[GAM] Sc2VNi9 (P4/mmm): average DOS within approximately ±0.4 eV of the Fermi level = 0.724 states/eV per atom
[rVV10] NbS2 (P-6m2), substitutional P on the S site (PS) (site 3 of 4), 1 in 24: average DOS within approximately ±0.4 eV of the Fermi level = 0.729 states/eV per atom
[DFT-LDA] KHBr2 (I4/mcm), (100) face, 7.3 Å film: CBM depth below vacuum = 2.61 eV
[r²SCAN] ZrTi2Al5 (C2/m), neutral Zr vacancy (VZr), 32-atom cell, from the pure elements: ΔEf = 3.02 eV
[HSE] TaWMo2S8 (Pm): average DOS within approximately ±0.4 eV of the Fermi level = 0.168 states/eV per atom
[PET-MAD-S 1.6 (machine-learned potential)] Ta8B3P (P422): average volume per atom = 14.0 Å³ per atom
[r²SCAN] HgSe (Pmmn), (100) face, 10.8 Å film: ionization potential = 5.68 eV [experiment: HgSe (F-43m): ionisation energy 5.8 eV (photoelectric threshold)]
[r²SCAN] Ir3Ni (Pmmm): unit-cell edge length a = 2.696 Å, unit cell dimension b = 3.736 Å, unit cell dimension c = 5.310 Å